Calculated properties

[DFT-r2SCAN] low-density amorphous InGaZnO₄ (5.24 g/cm³), O atom (bonded to 1 In, 1 Ga and 2 Zn; 2.87 Å from the defect) at an O vacancy (charge +2; the missing O was bonded to 2 In and 2 Zn; nearest metals In at 2.4 Å, Zn at 2.4 Å, Zn at 2.5 Å, In at 2.7 Å and Ga at 3.4 Å) (remark: not checked against measurements; a learned potential made the glass; without the cell's charged background, about 0.2 eV higher per unit of positive charge; with the core hole its sign may differ): initial-state O 1s binding-energy shift (relative to its element's mean in the defect-free film) = 0.31 eV, initial-state O 1s binding-energy shift (relative to the same atom without the defect) = 0.43 eV